1. wolframite-type ZnWO4, phosphorus-for-zinc substitution, 1 in every 8 substituted: CAM-B3LYP computed occupied-unoccupied gap 4.784 eV, total spin moment m_s of the cell 1 μ_B
2. In8Ga8Te15I (Imm2): HSE06 computed occupied-unoccupied gap 0.000 eV
3. layered hexagonal MgMoN2, copper-for-molybdenum substitution, 1 in every 8 substituted: PBEsol (remark: doubtful: the cell isn't fully relaxed) computed occupied-unoccupied gap 0.000 eV
4. Bi3Te2S (P-3m1, trigonal), zinc-for-bismuth substitution (next to 3 S), 1 in every 18 substituted: r²SCAN computed occupied-unoccupied gap 0.000 eV